At the PBEsol+DMFT at 600 K with a fixed double counting, paramagnetic level, MnFeCo2 [Fm-3m] (double counting: fixed, kelvin: 600) shows a paramagnetic DMFT band gap of 0.0 eV, a largest long-lived local moment along one axis in paramagnetic DMFT of 3.3 Bohr magnetons and a largest equal-time local moment along one axis in DMFT of 3.50 Bohr magnetons.
According to PBEsol+DMFT at 600 K with a fixed double counting, paramagnetic, MnLaSiF [P4/nmm, #129] (double counting: fixed, kelvin: 600) has a paramagnetic DMFT band gap of 0.0 eV, a largest long-lived local moment along one axis in paramagnetic DMFT of 3.1 Bohr magnetons and a largest equal-time local moment along one axis in DMFT of 3.35 Bohr magnetons.